DFT results

r2SCAN+rVV10 run on monoclinic NaSr8Mn15Sb16 (Cm, No. 8) (remark: the magnetic order is undecided) finished: largest atomic magnetic moment = 4.31 μ_B, μ_0M_s = 0.05 T, Fermi-level spin polarization magnitude = 3 %, magnetic energy difference ΔE = E_other − EFM (lowest-energy other order) = -191 meV per magnetic atom
r2SCAN+U run on monoclinic HfV3O9 (P21/c, No. 14) (remark: the magnetic order is undecided) finished: largest atomic magnetic moment = 0.69 μ_B, μ_0M_s = 0.07 T, magnetic energy difference ΔE = E_other − EFM (lowest-energy other order) = 0.0 meV per magnetic atom
DFT (r2SCAN) run on orthorhombic ZrFe2Si2 (Pbcm, No. 57) finished: largest atomic magnetic moment = 2.22 μ_B, μ_0M_s = 0.00 T, Fermi-level spin polarization magnitude = 0.00 %, magnetic energy difference ΔE = E_other − EFM (lowest-energy other order) = -76 meV per magnetic atom
DFT (r2SCAN) run on orthorhombic TiV2Mo (Immm, No. 71) finished: largest atomic magnetic moment = 0.65 μ_B, μ_0M_s = 0.00 T, Fermi-level spin polarization magnitude = 0.00 %, magnetic energy difference ΔE = E_other − EFM (lowest-energy other order) = -7 meV per magnetic atom
r2SCAN+rVV10 run on triclinic PtZn15Sn16Sb16P16 (P1, No. 1) finished: largest atomic magnetic moment = 0.25 μ_B, μ_0M_s = 0.00 T, magnetic energy difference ΔE = E_other − EFM (lowest-energy other order) = -34 meV per magnetic atom
DFT (r2SCAN) run on triclinic Lu12Ta3MoO28 (P1, No. 1) (remark: the magnetic order is undecided) finished: largest atomic magnetic moment = 0.46 μ_B, μ_0M_s = 0.02 T, magnetic energy difference ΔE = E_other − EFM (lowest-energy other order) = 0.0 meV per magnetic atom
DFT (r2SCAN) run on orthorhombic Pr3CuSi2 (Pnma, No. 62) (remark: 4f moments left out) finished: largest atomic magnetic moment = 0.21 μ_B, μ_0M_s = 0.14 T, Fermi-level spin polarization magnitude = 46 %, magnetic energy difference ΔE = E_other − EFM (lowest-energy other order) = 11 meV per magnetic atom
DFT (r2SCAN) run on tetragonal MnFeAl4 (P4/mmm, No. 123) finished: largest atomic magnetic moment = 2.89 μ_B, μ_0M_s = 0.00 T, Fermi-level spin polarization magnitude = 0.00 %, magnetic energy difference ΔE = E_other − EFM (lowest-energy other order) = -14 meV per magnetic atom
r2SCAN+U run on rhombohedral BiNi2ScO6 (R3, No. 146) finished: largest atomic magnetic moment = 1.68 μ_B, μ_0M_s = 0.00 T, magnetic energy difference ΔE = E_other − EFM (lowest-energy other order) = -27 meV per magnetic atom
DFT (r2SCAN) run on triclinic Cu8Ga7WO16 (P1, No. 1) (remark: the magnetic order is undecided) finished: largest atomic magnetic moment = 0.70 μ_B, μ_0M_s = 0.07 T, Fermi-level spin polarization magnitude = 64 %
DFT (r2SCAN) run on monoclinic La4Sc4BO11 (C2/m, No. 12) finished: largest atomic magnetic moment = 1.11 μ_B, μ_0M_s = 0.00 T, magnetic energy difference ΔE = E_other − EFM (lowest-energy other order) = -92.4 meV per magnetic atom
r2SCAN+U run on monoclinic FeCr(PO4)2 (P21/m, No. 11) finished: largest atomic magnetic moment = 3.96 μ_B, μ_0M_s = 0.00 T, magnetic energy difference ΔE = E_other − EFM (lowest-energy other order) = -35 meV per magnetic atom
DFT (r2SCAN) run on triclinic Ag16CuCd8Si7O32 (P1, No. 1) (remark: the magnetic order is undecided) finished: largest atomic magnetic moment = 0.22 μ_B, μ_0M_s = 0.01 T, magnetic energy difference ΔE = E_other − EFM (lowest-energy other order) = 0.0 meV per magnetic atom
DFT (r2SCAN) run on orthorhombic Y2Zn3 (Cmcm, No. 63) (remark: the magnetic order is undecided) finished: largest atomic magnetic moment = 0.16 μ_B, μ_0M_s = 0.05 T, Fermi-level spin polarization magnitude = 21 %, magnetic energy difference ΔE = E_other − EFM (lowest-energy other order) = 3 meV per magnetic atom
DFT (r2SCAN) run on A15 V3Au (Pm-3n) finished: largest atomic magnetic moment = 1.15 μ_B, μ_0M_s = 0.00 T, Fermi-level spin polarization magnitude = 0.00 %, magnetic energy difference ΔE = E_other − EFM (lowest-energy other order) = -40 meV per magnetic atom
r2SCAN+rVV10 run on triclinic OsMo7Se16 (P1, No. 1) finished: largest atomic magnetic moment = 0.51 μ_B, μ_0M_s = 0.00 T, magnetic energy difference ΔE = E_other − EFM (lowest-energy other order) = -5 meV per magnetic atom